First-principles data

formula  space group  system  method  remark  result
Ra2MgF6  No. 139  -  DFT (PBEsol)  without LO-TO splitting  highest Γ-point phonon frequency 536 cm^-1
La2Ir4CuGa3  No. 115  Ga(Ir)^{0} (site 1 of 3), 30-atom cell  DFT (r2SCAN)  -  DOS within ~0.4 eV of EF 0.449 states/eV per atom
Cs3CdBr5  No. 140  Zn(Cd), 1 in 4  HISS  -  computed largest eigenvalue gap in the neighborhood of the Fermi level 5.018 eV; computed gap between the highest occupied and lowest unoccupied levels 5.018 eV
IrRh4  -  (110) film, about 8 Å thick ({210} on the underlying cubic axes), with Cu for the outermost Rh  DFT (PBEsol)  -  vacuum work function 4.77 eV